Simulation summary

| compound | symmetry | theory | remark | highest Γ-point phonon frequency [cm^-1] |
|---|---|---|---|---|
| Al4TeSe2S | No. 6 | rVV10 | without LO-TO splitting | 441 |
| Hg2Te2Se3S | No. 8 | rVV10 | without LO-TO splitting | 270 |